Simulation summary

With r2SCAN+rVV10, we obtain for HfO2, tetragonal, S.G. P42/nmc, cation sites 12.5% Y and 6.25% Mo (zero external stress, random alloy modelled by one Hf26Y4Mo2O64 SQS) (remark: not checked against measurements; the tetragonal cell is distorted, and is tetragonal only on average) an orientationally averaged ε_∞ of 4.82.
With HSE, we obtain for monoclinic (P21/c) ZrO2 with Y on 6.25% of cation sites and H on 3.12% of anion sites (zero external stress, random alloy modelled by one Zr30Y2O62H2 SQS) (remark: not checked against measurements) an orientationally averaged ε_∞ of 4.47.
Calculations on Hf0.5Zr0.5O2 in the tetragonal P42/nmc phase with 3.12% anion-site N substitution and compensating vacancies on 1.56% of the O sites (Hf16Zr16O61N2 SQS supercell, one configuration, matched to the polar phase's (001) plane at -2% biaxial strain, own lowest-energy orientation) with DFT-LDA (remark: not checked against measurements) yield an orientationally averaged ε_∞ of 5.54.
Calculations on polar Pca2₁ ZrO2 with cation-site fractions of 6.25% Ba and 12.5% Ta (zero external stress, random alloy modelled by one Zr26Ta4Ba2O64 SQS) with DFT-LDA (remark: not checked against measurements) yield an orientationally averaged ε_∞ of 5.60.
Calculations on polar orthorhombic (Pca21) ZrO2 with Pr on 12.5% of the cation sites and compensating vacancies on 3.12% of the O sites (zero external stress, random alloy modelled by one Zr28Pr4O62 SQS) with GGA-PBEsol (remark: not checked against measurements; the polar phase is strongly distorted) yield an orientationally averaged ε_∞ of 5.37.
With GGA-PBEsol, we obtain for La,H-codoped polar orthorhombic HfO2 (Pca2₁) with La on 3.12% of cation sites and H on 1.56% of anion sites (zero external stress, random alloy modelled by one Hf31LaO63H SQS) (remark: not checked against measurements) an orientationally averaged ε_∞ of 5.14.
With DFT-LDA, we obtain for tetragonal (P42/nmc) ZrO2 with Y on 6.25% of the cation sites and W on 3.12% of the cation sites (stress-free, one quasi-random Zr29Y2WO64 cell) (remark: not checked against measurements) an orientationally averaged ε_∞ of 5.56.
Calculations on Pca2₁ Hf0.75Zr0.25O2 with 6.25% Ge on the cation sites (zero external stress, random alloy modelled by one Hf23Zr7Ge2O64 SQS) with HSE (remark: not checked against measurements) yield an orientationally averaged ε_∞ of 4.43.
With DFT-LDA, we obtain for polar Pca2₁ Hf0.5Zr0.5O2 with cation-site fractions of 6.25% Sc and 6.25% P (zero external stress, random alloy modelled by one Hf14Zr14Sc2P2O64 SQS) (remark: not checked against measurements) an orientationally averaged ε_∞ of 5.20.
Calculations on tetragonal (P42/nmc) HfO2 with La on 6.25% of the cation sites and V on 6.25% of the cation sites (stress-free, one quasi-random Hf28La2V2O64 cell) with r2SCAN+rVV10 (remark: not checked against measurements; the tetragonal cell is distorted, and is tetragonal only on average; the cell is held, and may deform if free) yield an orientationally averaged ε_∞ of 4.86.
Calculations on non-centrosymmetric orthorhombic Pca21 Hf0.5Zr0.5O2 with Se on 6.25% of the anion positions (zero external stress, random alloy modelled by one Hf16Zr16O60Se4 SQS) with HSE (remark: not checked against measurements) yield an orientationally averaged ε_∞ of 5.11.
With GGA-PBEsol, we obtain for tetragonal (P42/nmc) HfO2 with Ca on 6.25% of the cation sites and Ta on 12.5% of the cation sites (stress-free, one quasi-random Hf26Ta4Ca2O64 cell) (remark: not checked against measurements; the tetragonal cell is distorted, and is tetragonal only on average) an orientationally averaged ε_∞ of 5.11.